Computed values

P6_3mc ZnS (10-10) [4H polytype]/R-3m RbHoSe2 (0001) by r2SCAN+rVV10 with HSE06 band edges (remark: 4f levels left out) => valence band offset Ev(film) − Ev(substrate) -3.34 eV, conduction band offset Ec(film) − Ec(substrate) -2.46 eV
Pnnm RuP2(001) on Pna21 ZnSiN2(120) by r2SCAN+rVV10 => interface separation energy 2.55 J/m2, shortest film–substrate distance 1.76 Å, dipole potential step across the interface 0.476 eV